First-principles data

With r2SCAN meta-GGA, we obtain for orthorhombic Pd2SiZn (Cmcm, no. 63) an interband ε2 (0.5 eV) of 42, an interband ε2 (0.75 eV) of 49, an interband ε2 (1 eV) of 41, an interband ε2 (1.25 eV) of 24, an interband ε2 (1.5 eV) of 19 and an interband ε2 (2 eV) of 20.

With r2SCAN meta-GGA, we obtain for monoclinic Au6ScY (C2/m, no. 12) an interband ε2 (0.5 eV) of 68, an interband ε2 (0.75 eV) of 45, an interband ε2 (1 eV) of 33, an interband ε2 (1.25 eV) of 22, an interband ε2 (1.5 eV) of 11 and an interband ε2 (2 eV) of 10.

With r2SCAN meta-GGA, we obtain for Mg6NiIn3 (Pnnm) an interband ε2 (0.5 eV) of 134, an interband ε2 (0.75 eV) of 83, an interband ε2 (1 eV) of 63, an interband ε2 (1.25 eV) of 49, an interband ε2 (1.5 eV) of 34 and an interband ε2 (2 eV) of 24.

With r2SCAN meta-GGA, we obtain for rhombohedral Cu6In (R-3, no. 148) an interband ε2 (0.5 eV) of 98, an interband ε2 (0.75 eV) of 28, an interband ε2 (1 eV) of 16, an interband ε2 (1.25 eV) of 9.4, an interband ε2 (1.5 eV) of 5.7 and an interband ε2 (2 eV) of 5.5.

Calculations on orthorhombic Mg7SrZn5 (Imm2, no. 44) with r2SCAN meta-GGA yield an interband ε2 (3 eV) of 7.4 and an interband ε2 (5 eV) of 1.8.

Calculations on tetragonal Mg2NiPd (P4/mmm, no. 123) with r2SCAN meta-GGA yield an interband ε2 (0.5 eV) of 48, an interband ε2 (0.75 eV) of 34, an interband ε2 (1 eV) of 24, an interband ε2 (1.25 eV) of 22, an interband ε2 (1.5 eV) of 17 and an interband ε2 (2 eV) of 15.

With r2SCAN meta-GGA, we obtain for tetragonal CoCrNi2 (I-4m2, no. 119) an interband ε2 (0.5 eV) of 62, an interband ε2 (0.75 eV) of 60, an interband ε2 (1 eV) of 51, an interband ε2 (1.25 eV) of 44, an interband ε2 (1.5 eV) of 39 and an interband ε2 (2 eV) of 33.

With r2SCAN meta-GGA, we obtain for rhombohedral CaCo2Zn (R3m, no. 160) an interband ε2 (3 eV) of 12 and an interband ε2 (5 eV) of 3.2.

Calculations on monoclinic CuP2 (copper diphosphide) (C2/c, no. 15) with r2SCAN meta-GGA yield an interband ε2 (0.5 eV) of 19, an interband ε2 (0.75 eV) of 15, an interband ε2 (1 eV) of 14, an interband ε2 (1.25 eV) of 8.7, an interband ε2 (1.5 eV) of 5.3 and an interband ε2 (2 eV) of 11.

Calculations on Ti5FeCo4 (P4/mmm) with r2SCAN meta-GGA yield an interband ε2 (3 eV) of 27 and an interband ε2 (5 eV) of 9.6.

Calculations on V4Ru5Si (P4/mmm) with r2SCAN meta-GGA yield an interband ε2 (0.5 eV) of 86, an interband ε2 (0.75 eV) of 46, an interband ε2 (1 eV) of 33, an interband ε2 (1.25 eV) of 28, an interband ε2 (1.5 eV) of 29 and an interband ε2 (2 eV) of 32.

Calculations on ErCu4Cd (F-43m) with r2SCAN meta-GGA yield an interband ε2 (3 eV) of 11 and an interband ε2 (5 eV) of 5.8.

Calculations on tetragonal Cu6P2Sr (P4/mmm, no. 123) with r2SCAN meta-GGA yield an interband ε2 (0.5 eV) of 6.6, an interband ε2 (0.75 eV) of 8.5, an interband ε2 (1 eV) of 14, an interband ε2 (1.25 eV) of 23, an interband ε2 (1.5 eV) of 18 and an interband ε2 (2 eV) of 12.

Calculations on Ti4Ru7Ge6 (Im-3m) with r2SCAN meta-GGA yield an interband ε2 (0.5 eV) of 95, an interband ε2 (0.75 eV) of 42, an interband ε2 (1 eV) of 19, an interband ε2 (1.25 eV) of 32, an interband ε2 (1.5 eV) of 49 and an interband ε2 (2 eV) of 31.

Calculations on Ca2N2Br (C2/c) with r2SCAN meta-GGA yield an interband ε2 (0.5 eV) of 3.8, an interband ε2 (0.75 eV) of 2.3, an interband ε2 (1 eV) of 0.99, an interband ε2 (1.25 eV) of 0.56, an interband ε2 (1.5 eV) of 0.46 and an interband ε2 (2 eV) of 0.00.

Calculations on monoclinic Al2Au4Ba3 (C2/m, no. 12) with r2SCAN meta-GGA yield an interband ε2 (3 eV) of 6.3 and an interband ε2 (5 eV) of 6.4.

Calculations on monoclinic Al8AuRh2 (C2/m, no. 12) with r2SCAN meta-GGA yield an interband ε2 (0.5 eV) of 61, an interband ε2 (0.75 eV) of 44, an interband ε2 (1 eV) of 33, an interband ε2 (1.25 eV) of 30, an interband ε2 (1.5 eV) of 24 and an interband ε2 (2 eV) of 22.

Calculations on rhombohedral Ru3Ta (R-3m, no. 166) with r2SCAN meta-GGA yield an interband ε2 (3 eV) of 30 and an interband ε2 (5 eV) of 12.

Calculations on tetragonal ThAs2 (thorium diarsenide) (P4/nmm, no. 129) with r2SCAN meta-GGA yield an interband ε2 (3 eV) of 17 and an interband ε2 (5 eV) of 11.

Calculations on Nb14MoIn (P4/mmm) with r2SCAN meta-GGA yield an interband ε2 (0.5 eV) of 114, an interband ε2 (0.75 eV) of 75, an interband ε2 (1 eV) of 58, an interband ε2 (1.25 eV) of 41, an interband ε2 (1.5 eV) of 35 and an interband ε2 (2 eV) of 23.

Calculations on cubic ErInPt4 (F-43m, no. 216) with r2SCAN meta-GGA yield an interband ε2 (0.5 eV) of 98, an interband ε2 (0.75 eV) of 31, an interband ε2 (1 eV) of 29, an interband ε2 (1.25 eV) of 24, an interband ε2 (1.5 eV) of 33 and an interband ε2 (2 eV) of 26.

Calculations on orthorhombic AgCaSi (Imm2, no. 44) with r2SCAN meta-GGA yield an interband ε2 (3 eV) of 19 and an interband ε2 (5 eV) of 6.2.

Calculations on monoclinic Ge4La3Pd7 (C2/m, no. 12) with r2SCAN meta-GGA yield an interband ε2 (3 eV) of 12 and an interband ε2 (5 eV) of 7.1.

With r2SCAN meta-GGA, we obtain for hexagonal AlRu3Y2 (P6_3/mmc, no. 194) an interband ε2 (0.5 eV) of 76, an interband ε2 (0.75 eV) of 56, an interband ε2 (1 eV) of 50, an interband ε2 (1.25 eV) of 41, an interband ε2 (1.5 eV) of 34 and an interband ε2 (2 eV) of 21.